Simulation summary

Q: What does DFT (LDA) give for In_Cd in orthorhombic Cd1 Mg3 O4 (Cmmm, #65) (substitution level 1/4)?
A: The substitutional energy is 0.60 eV.

Q: What does WC give for a trigonal La1 O6 Pb1 Sb1(11-20) slab (P312, #149) (10.9 Å thick film)?
A: The VBM depth below vacuum is 6.83 eV.